Simulation summary

Ag2SrZn2 (space group I4/mmm, No. 139) / the learned potential PET-MAD, at its own relaxed structure and not DFT's / volume after relaxation with a machine learning potential: 21.58 Å³/atom / formation energy from a machine learning potential at its own optimized geometries: -0.229 eV/atom / machine-learned force field energy above the hull of competing phases at MLFF-optimised geometries: 23 meV atom⁻¹
BaLa2O8Si2 (space group R-3m, No. 166) / the learned potential PET-MAD, at its own relaxed structure and not DFT's / volume after relaxation with a machine learning potential: 13.16 Å³/atom / formation energy from a machine learning potential at its own optimized geometries: -3.434 eV/atom / machine-learned force field energy above the hull of competing phases at MLFF-optimised geometries: 55 meV atom⁻¹
Rb2NiMn2O6 (space group C2/m) / the learned potential PET-OMATPES, at its own relaxed structure and not DFT's / volume after relaxation with a machine learning potential: 13.23 Å³/atom / formation energy from a machine learning potential at its own optimized geometries: -1.830 eV/atom / machine-learned force field energy above the hull of competing phases at MLFF-optimised geometries: 16 meV atom⁻¹
BaPd4Be (space group Cmcm) / the learned potential PET-MAD, at its own relaxed structure and not DFT's / volume after relaxation with a machine learning potential: 17.35 Å³/atom / formation energy from a machine learning potential at its own optimized geometries: -0.451 eV/atom / machine-learned force field energy above the hull of competing phases at MLFF-optimised geometries: 133 meV atom⁻¹
C8Ni2Si9 (space group P3m1, No. 156) / the learned potential PET-OMATPES, at its own relaxed structure and not DFT's / volume after relaxation with a machine learning potential: 10.66 Å³/atom / formation energy from a machine learning potential at its own optimized geometries: -0.190 eV/atom / machine-learned force field energy above the hull of competing phases at MLFF-optimised geometries: 150 meV atom⁻¹
Th4Pa3B3 (space group P63mc) / the learned potential PET-MAD, at its own relaxed structure and not DFT's / volume after relaxation with a machine learning potential: 22.42 Å³/atom / formation energy from a machine learning potential at its own optimized geometries: -0.179 eV/atom / machine-learned force field energy above the hull of competing phases at MLFF-optimised geometries: 171 meV atom⁻¹
Mo2NiP2Ru (space group P-62m, No. 189) / the learned potential PET-OMATPES, at its own relaxed structure and not DFT's / volume after relaxation with a machine learning potential: 12.86 Å³/atom / formation energy from a machine learning potential at its own optimized geometries: -0.539 eV/atom / machine-learned force field energy above the hull of competing phases at MLFF-optimised geometries: 19 meV atom⁻¹
B2Ir4Pt (space group R-3m, No. 166) / the learned potential PET-MAD, at its own relaxed structure and not DFT's / volume after relaxation with a machine learning potential: 12.39 Å³/atom / formation energy from a machine learning potential at its own optimized geometries: -0.155 eV/atom / machine-learned force field energy above the hull of competing phases at MLFF-optimised geometries: 43 meV atom⁻¹